RhPtInSb (space group Pmn21) / r2SCAN+rVV10 / bulk modulus 117 GPa
MnTi2O4 (space group P41) / r2SCAN+U / bulk modulus 161 GPa
Ta2Ru3 (space group I4/mmm) / r2SCAN meta-GGA / bulk modulus 253 GPa
GaSbSe (space group Pm) / r2SCAN meta-GGA / bulk modulus 25 GPa
SiB2CS2 (space group R3m) / r2SCAN+rVV10 / bulk modulus 74 GPa
NiPd2Zn (space group I4/mmm) / r2SCAN meta-GGA / bulk modulus 173 GPa
Hf3V8Cr (space group P3m1) / r2SCAN meta-GGA / bulk modulus 112 GPa
LiMn2N3 (space group R-3m) / r2SCAN meta-GGA / bulk modulus 116 GPa
Lu2BeO4 (space group I4/mmm) / r2SCAN meta-GGA / bulk modulus 214 GPa
BiNiO2F (space group Cc) / r2SCAN+rVV10 / bulk modulus 99 GPa
Bi6IrO12 (space group R-3) / r2SCAN meta-GGA / bulk modulus 76 GPa
Sr3MnAsF5 (space group R-3m) / r2SCAN+U / bulk modulus 64 GPa
kagome FeSn (space group P6/mmm) / r2SCAN meta-GGA / bulk modulus 95 GPa
LaCoGe (space group P4/nmm) / r2SCAN meta-GGA / bulk modulus 62 GPa
LiGeSe (space group P-3m1) / r2SCAN+rVV10 / bulk modulus 38 GPa
Fe5Be5GaSi4 (space group I4) / r2SCAN meta-GGA / bulk modulus 206 GPa